First-principles data

RPBE at r2SCAN's lattice gives Mg on Si's site next to Ti on Si's site in beta-Si3N4 (P63/m) (charge -2, C1 symmetry) a ⟨d(Mg–N)⟩ over 4 N neighbors of the defect Mg of 1.943 angstrom.